First-principles data

| Formula | Space group | Method | Remark | Formation energy [eV per atom] |
|---|---|---|---|---|
| HgCdCu₄Cl₈ | Amm2 | PET-OMat-S (machine-learned potential) | - | -0.73 |
| Ga2ScAlO6 | C2/m | SevenNet-0+D3(BJ) (machine-learned potential) | - | -2.52 |
| Zr2ZnN | Cmcm | MACE-MPA-0 (machine-learned potential) | - | -1.05 |
| Mg2HgCdSe4 | P3 | PET-OMat-S+D3(BJ) (machine-learned potential) | - | -0.78 |
| Ba2AgAuIn | Imm2 | LDA | doubtful: it includes the strain energy of another functional's geometry | -0.51 |
| Ni₆VSi | P4/mmm | PET-OMat-S (machine-learned potential) | - | -0.33 |
| Mo2As2P | Cm | AM05 | doubtful: it includes the strain energy of another functional's geometry | -0.36 |
| AuHgTa₆ | P4/mmm | PET-OMAD-S (machine-learned potential) | - | -0.01 |